{"formula": "tetragonal WTi4N5", "sg": "I4/m", "xc": "DFT-r2SCAN", "heat of formation [eV atom⁻¹]": -1.56}
{"formula": "trigonal Bi2SrO6", "sg": "P-31m", "xc": "r²SCAN+rVV10", "bulk modulus B [GPa]": 87}
{"formula": "trigonal Ga2PtK", "sg": "P-3m1", "xc": "r²SCAN+rVV10", "bulk modulus B [GPa]": 23}
{"formula": "Gd4CuHf2O12", "sg": "P-1", "xc": "DFT-r2SCAN", "V/N [Å3/atom]": 13.1}
{"formula": "tetragonal Bi3Pd12Mn", "sg": "P4/mmm", "xc": "DFT-r2SCAN", "theoretical density [g/cm^3]": 12.22, "decomposition energy (negative if stable) [meV/atom]": 4, "cohesion energy [eV atom⁻¹]": 3.98, "total DOS at the Fermi energy [per eV per atom]": 0.25}
{"formula": "YPbSnGe", "sg": "Cmcm", "case": "(041) surface", "xc": "DFT-r2SCAN", "work function Φ [eV]": 4.00}
{"formula": "tetragonal TcNi4Mg13O18", "sg": "P4/nmm", "case": "(001) facet, on: cation", "xc": "r²SCAN+U", "CO adsorption energy at a metal or metalloid cation site [eV]": -3.07, "H2O adsorption energy at a metal or metalloid cation site [eV]": -0.91}
{"formula": "hexagonal Cd2Hf3N2", "sg": "P63/mmc", "xc": "DFT-r2SCAN", "heat of formation [eV atom⁻¹]": -1.06}